Simulation summary

Formula  Case  Functional  Remark  ΔE_seg averaged per solute atom, reference most stable site in bulk Ru (negative = bound) [eV]
O at the asymmetric 70° grain boundary (10 -6 -4 1)/(8 -6 -2 -9) in hcp Ru  lowest arrangement found, 7.94 solute atoms per nm²  DFT-r2SCAN  not checked against measurements; the solute changed the boundary's structure  -2.72